Formula  System  Functional  Remark  In 3d core-level binding energy shift relative to the In average in the defect-free film [eV]
amorphous InGaZnO4 (cooled at 270 K/ps)  In atom (with a share of the trapped electrons; neighbours O at 2.17, 2.23, 2.35 and 2.37 Å; nearest metal Ga at 2.71 Å; 1.99 Å from the defect) at an O vacancy (charge 0; the missing O was bonded to 1 In and 2 Ga; nearest metals Ga at 1.7 Å, In at 2.0 Å, Ga at 2.1 Å, Ga at 3.0 Å and Zn at 3.3 Å)  LAK ΔSCF on r2SCAN geometries  not checked against measurements; a learned potential made the glass  -0.07